Computed values

[GGA-PBEsol] ScAlW₃O₁₂ (P2₁3): B0 = 43 GPa
[r²SCAN] RhIr3P2 (I41md), (112) surface: surface energy γ = 2.02 J m⁻²
[HSE] ordered Mg₁.₄Zn₀.₆NiO₃ (Imm2): formation energy per atom = -2.10 eV atom⁻¹
[r²SCAN] Sc₂Ti₄N₅ (C2/m): total magnetic moment per atom = 0.00 μB/atom
[r²SCAN] Ca5Mn11BeZnP12 (P1): formation energy per atom = -0.85 eV atom⁻¹
[r²SCAN] Na₂Li₆Ti₁₂B₃₂Cl(0001) slab (R3̄m): surface energy γ = 0.18 J m⁻²
[r2SCAN+rVV10] Li₁₀PbHg₅Sn₄Te₂₀ (I222): shear modulus = 11 GPa, modulus of elasticity in tension = 28 GPa
[r²SCAN] Ba₂Nb₄O₇ (I4/mmm): theoretical density = 6.68 g/cm^3, atomisation energy per atom = 6.52 eV atom⁻¹, electronic DOS g(EF) = 0.227 per eV per atom